According to r²SCAN+rVV10, a free-standing (101) slab of tetragonal (P42/nmc) HfO₂ with 6 cation layers (indexed on a 3.6 × 3.6 × 5.2 Å cell, bare, doped with 1 La for Hf and 1 interstitial H per 45 Å² cell, dopants in the second cation layer) (remark: not checked against measurements; the doped film is only metastable) has a mean effective coordination number of La of 7.8, a mean bond length of La of 2.448 Å, a mean Bader charge of La of 2.16 e, a shortest distance from La to H of 3.60 Å and a mean change in the bond vectors far from the dopants of 0.03 Å.